crystal & case & method & remark & result \\
\hline
COOH* fragmentation step giving CO* + OH* on an Ru(0001) slab & - & RPBE//rev-vdW-DF2 & not checked against measurements & reaction energy with each species adsorbed separately -0.79 eV \\
bare Mo(110) & reaction Ru(EtCp)2 → C14H17Ru* + H* (by C-H scission; Ru(EtCp)2 = bis(ethylcyclopentadienyl)ruthenium) at a full inhibitor layer of (dimethylamino)trimethylsilane (bound by SiMe3(NMe2) → SiC5H14N* + ½ H2; 2.0 per nm²), less one molecule per cell,, 1.54 nm² cell & optB88-vdW//r2SCAN+rVV10 & not checked against measurements & ΔE_rxn (separated reactants → adsorbed products) -2.60 eV \\